At the transition-state theory on HSE06-D3(BJ)//r2SCAN+rVV10 level, (cyclopentadienyl)tris(dimethylamido)hafnium adsorbed on a full inhibitor layer of bis(dimethylamino)dimethylsilane (bound by SiMe2(NMe2)2 + H* → SiC4H12N* + C2H7N; 1.7 per nm²) on amorphous HfO2 surface with an OH density of 6.7 nm⁻² (simulation cell cross-section 1.19 nm²) (remark: not checked against measurements; one patch of a glass that a learned potential made; with estimated vibrations) shows an Arrhenius activation energy Ea,des for desorption of the intact molecule, T = 250 °C of 0.78 eV, a log10 k_des (k_des in s⁻¹) for desorption of the intact molecule at 150 °C of 9.8, a log10 k_des (k_des in s⁻¹) for desorption of the intact molecule at 250 °C of 11.6 and a log10 k_des (k_des in s⁻¹) for desorption of the intact molecule at 350 °C of 12.8.